[HSE06 hybrid DFT] 3C-CSi, substitutional Zn on the Si site, 3C polytype, charge -1, spin 1/2, about C3v symmetry, nucleus: Si with 4 C at 1.86 to 1.90 Å, 1.86 Å from the atom with the most spin, mean of 3 alike: spin density integrated over the atom's Voronoi cell = 0.004 electrons, l = 0 projected spin population in the atom's PAW sphere = -0.003 electrons, PAW-sphere p spin population of the atom = -0.006 electrons, d-orbital spin population in the atom's PAW sphere = 0.009 electrons
[HSE06 hybrid DFT] α-quartz SiO2 (space group P3221), Hg on Si's site, charge -1, spin 1/2, about C2 symmetry, nucleus: Hg with 4 O at 1.98 to 2.20 Å, part of the defect and with the most spin: spin density integrated over the atom's Voronoi cell = 0.233 electrons, PAW-sphere p spin population of the atom = 0.005 electrons, d-orbital spin population in the atom's PAW sphere = 0.205 electrons
[r2SCAN on HSE06 geometries] hexagonal La₂O₃, interstitial O next to substitutional Hf on the La site, charge 0, spin 1/2, about Cs symmetry, nucleus: La with 7 O at 2.37 to 2.72 Å, 2.42 Å from the atom with the most spin (remark: this charge is never the stable one): spin density integrated over the atom's Voronoi cell = 0.016 electrons
[r2SCAN on HSE06 geometries] beta-N₄Si₃ (space group P6₃/m), substitutional Ti on the Si site next to substitutional P on the Si site, charge 0, spin 1/2, about C1 symmetry, nucleus: Si with 4 N at 1.68 to 1.74 Å, 3.13 Å from the atom with the most spin: spin density integrated over the atom's Voronoi cell = 0.003 electrons
[DD-PBE0 on HSE06 geometries] baddeleyite-type HfO₂, substitutional Nb on the Hf site next to substitutional C on the O site, charge 0, spin 1/2, on the O site with 4 Hf at a mean 2.20 Å, about C1 symmetry, nucleus: Hf with 6 O at 2.03 to 2.28 Å and 1 C at 2.26 Å, 2.26 Å from the atom with the most spin (remark: this charge is never the stable one): spin density integrated over the atom's Voronoi cell = 0.022 electrons
[DD-PBE0 on HSE06 geometries] diamond-cubic Ge, Bi–vacancy pair, at the measured lattice, charge -2, spin 1/2, about Cs symmetry, nucleus: Ge with 4 Ge at 2.45 to 2.46 Å, 4.26 Å from the atom with the most spin, mean of 2 alike (remark: probably depends on the cell's size; sensitive to the k-mesh): spin density integrated over the atom's Voronoi cell = 0.017 electrons
[r2SCAN on HSE06 geometries] m-O₂Zr, substitutional Sr on the Zr site next to substitutional Ge on the Zr site, charge -1, spin 1/2, about C1 symmetry, nucleus: O with 3 Zr at 2.05 to 2.18 Å, 2.72 Å from the atom with the most spin (remark: this charge is never the stable one): spin density integrated over the atom's Voronoi cell = 0.018 electrons
[r2SCAN on HSE06 geometries] wurtzite AlN, substitutional Si on the Al site next to substitutional Hf on the Al site, charge +1, spin 1/2, about C1 symmetry, nucleus: Si with 4 N at 1.73 to 1.78 Å, part of the defect, 3.25 Å from the atom with the most spin (remark: sensitive to the k-mesh): spin density integrated over the atom's Voronoi cell = 0.020 electrons
[PBEsol on HSE06 geometries] tetragonal SrTiO3 (space group I4/mcm), Mn on Ti's site, charge -2, spin 5/2, about Ci symmetry, nucleus: Mn with 6 O at 2.08 to 2.09 Å, part of the defect and with the most spin (remark: some of the distortion may be the host's own): spin density integrated over the atom's Voronoi cell = 4.177 electrons
[HSE06 hybrid DFT] HfZrO₄ (hafnium zirconium oxide) (space group Pc), substitutional La on the Zr site next to substitutional F on the O site, polar orthorhombic phase, Hf and Zr in alternate (001) planes, charge +1, spin 1/2, on the O site with 2 Hf and 1 Zr at a mean 2.11 Å, about C1 symmetry, nucleus: F with 2 Hf at 2.11 to 2.19 Å and 1 La at 2.47 Å, part of the defect, 3.42 Å from the atom with the most spin (remark: a lower, rearranged state exists): spin density integrated over the atom's Voronoi cell = 0.000 electrons
[r2SCAN on HSE06 geometries] bixbyite In₂O₃ (space group Ia3̄), substitutional Cr on the In site, charge +2, spin 1/2, on the In site with 6 O at a mean 2.19 Å, about C2 symmetry, nucleus: Cr with 6 O at 1.73 to 2.24 Å, part of the defect and with the most spin: spin density integrated over the atom's Voronoi cell = 1.116 electrons
[HSE06 hybrid DFT] zincblende InP (space group F4̄3m), substitutional Au on the In site, charge +1, spin 3/2, about Td symmetry, nucleus: In with 4 P at 2.56 Å, 7.22 Å from the atom with the most spin, mean of 12 alike (remark: the ground state is unsure): spin density integrated over the atom's Voronoi cell = -0.001 electrons, l = 0 projected spin population in the atom's PAW sphere = -0.001 electrons, PAW-sphere p spin population of the atom = -0.002 electrons, d-orbital spin population in the atom's PAW sphere = 0.001 electrons